DFT results

Task: estimate the r²SCAN+rVV10 result for perovskite (BaTiO3)_8 containing 2 Ba-site Y and 2 Ti-site Al (Cm structure, one quasi-random supercell, no external stress, pseudo-cubic axes a, b, c from shortest to longest) (remark: this method missed its lab check; the cell is polar, so this may be a frozen ferroelectric's response).
Answer: frequency of the soft mode polarized along a 77 cm-1, soft phonon frequency for polarization along b 77 cm-1, c-axis soft-mode frequency 77 cm-1, ratio of the soft-mode dielectric strength to the ionic permittivity along a 0.16, soft-mode fraction of the ionic dielectric constant along b 0.16 and soft-mode fraction of the ionic dielectric constant along c 0.31

Task: estimate the ωB97M-V//ωB97X-D3(BJ) result for the gas-phase dissociation BMe2(SiMe3)⁺ → BMe2 + SiMe3⁺ (remark: not checked against measurements).
Answer: D(0 K) 1.83 eV